crystal; functional; unit cell dimension a [angstrom]; lattice constant c [angstrom]; density ρ [g/cm3]; mean NN distance [angstrom]; shortest center-to-vertex distance in the Si coordination polyhedron [angstrom]; maximum first-shell Si–neighbour separation r_max [angstrom]; experiment
C11b molybdenum disilicide; PBE; 3.215; 7.871; 6.209; 2.604; 2.596; 2.639; a = 3.203, c = 7.89 Å (CaC2 type), density = 6.31 g/cm³ (given as specific gravity)